Simulation summary

Calculations on zircon-type lutetium orthovanadate (I4<sub>1</sub>/amd) with hybrid DFT (HSE06) yield a ΔH<sub>f</sub> of -3.1 eV atom⁻¹.